First-principles data

crystal & space group & case & functional & work function [eV] & experiment \\
\hline
MnP-type NiSi & Pnma & (100) slab, 7.6 Å thick film & PBEsol & 4.9 & NiSi (Pnma): work function = 4.82 eV \\
Se6Sn2Ti & C2/m & ultrathin sheet, thickness 1 layer & LDA & 5.8 & - \\
C2TiW & - & slab cut parallel to the (11-20) plane, approx. thickness: 8 Å, orientation: {110} (parent cubic basis) & SCAN & 4.1 & - \\
Ga3Pt2 & P-3m1 & (0001) slab, 21.0 Å thick film & r2SCAN & 4.5 & - \\
WSiC2 & R3m & (11-20) surface, 9.3 Å film & WC & 4.6 & - \\
Ti3Pt3Ge2Si & I-4m2 & (100) surface, 4.2 Å film & PBE & 4.4 & - \\
Ba2Ge4Ni5 & C2/m & (100) slab, 5.4 Å thick film & WC & 2.7 & - \\
tetrataenite (FeNi) & - & (110) slab, 5.2 Å thick film & PBEsol & 4.8 & - \\